Simulation summary

With r2SCAN+rVV10, we obtain for orthorhombic RuCo₂PtRh₂Al₆ [Pmm2, No. 25] an energy of formation of -0.9 eV per atom.
With PET-MAD-S 1.6 (machine-learned potential), we obtain for tetragonal RaAgSCl [P4/nmm, No. 129] an energy of formation of -1.6 eV per atom.
Calculations on orthorhombic CeRu₂BP [Cmcm, No. 63] with MACE-MPA-0 (machine-learned potential) yield an energy of formation of -0.7 eV per atom.
Calculations on V3Rh [Pm-3n] with RPA@r2SCAN yield an energy of formation of -0.4 eV per atom.
With LDA, we obtain for cubic Cs₂RbRhO₆ [Fm3̄m, No. 225] an energy of formation of -1.1 eV per atom.
Calculations on monoclinic Co₄Pd₅Ni [P2/m, No. 10] with PET-OMat-S (machine-learned potential) yield an energy of formation of 0.1 eV per atom.
With GGA-PBEsol, we obtain for Zr6AuBi2 [P-62m] an energy of formation of -0.4 eV per atom.
Calculations on orthorhombic ordered Sc₀.₆₂₅Ga₀.₃₇₅N [C222, No. 21] with mBEEF (remark: doubtful: it includes the strain energy of another functional's geometry) yield an energy of formation of -1.3 eV per atom.
Calculations on Cu2ZnCl4 [I-42m] with GGA-PBEsol yield an energy of formation of -0.7 eV per atom.
With MACE-MPA-0 (machine-learned potential), we obtain for Sc2CoGa [P4/mmm] an energy of formation of -0.5 eV per atom.
Calculations on monoclinic Zr₃PdNi₃P₄ [Pm, No. 6] with PET-OMat-S (machine-learned potential) yield an energy of formation of -1.0 eV per atom.
Calculations on TiV2CrN4 [Imma] (Imma order with 46% unlike pairs) with SOGGA (remark: doubtful: it includes the strain energy of another functional's geometry) yield an energy of formation of -1.2 eV per atom.
Calculations on UPS [I4/mmm] with GGA-PBEsol yield an energy of formation of -1.2 eV per atom.
With WC, we obtain for In2STe2 [Imm2] an energy of formation of -0.3 eV per atom.
With BEEF-vdW, we obtain for hexagonal Au₂Al [P6₃/mmc, No. 194] an energy of formation of -0.2 eV per atom. Experiment gives Au2Al (phase not stated) a formation enthalpy of -25 kcal/mol (298 K).
With MACE-MPA-0 (machine-learned potential), we obtain for trigonal Cd₂EuSb₂ [P3̄m1, No. 164] an energy of formation of -0.5 eV per atom.
Calculations on Sc2V3Rh [R-3m] with SevenNet-0 (machine-learned potential) yield an energy of formation of -0.3 eV per atom.
Calculations on rhombohedral Li₂MgCdN₂ [R3m, No. 160] with r²SCAN yield an energy of formation of -0.5 eV per atom.
Calculations on rhombohedral Ca₃NiTiO₆ [R3̄c, No. 167] with GGA-PBEsol yield an energy of formation of -2.7 eV per atom.
Calculations on rhombohedral SnB₂MoO₆ [R3̄, No. 148] with GGA-PBEsol yield an energy of formation of -2.0 eV per atom.
Calculations on tetragonal In₂CrO₆ [I4̄2m, No. 121] with r²SCAN yield an energy of formation of -1.7 eV per atom.
Calculations on tetragonal Mn₂GeSe₄ [I4̄2m, No. 121] with LDA (remark: doubtful: it includes the strain energy of another functional's geometry) yield an energy of formation of -0.1 eV per atom.
Calculations on trigonal BaOsPtO₆ [P3̄1c, No. 163] with GGA-PBEsol yield an energy of formation of -1.4 eV per atom.
Calculations on tetragonal Ag₂CoSnS₄ [I4̄, No. 82] with PET-OMat-S (machine-learned potential) yield an energy of formation of -0.3 eV per atom.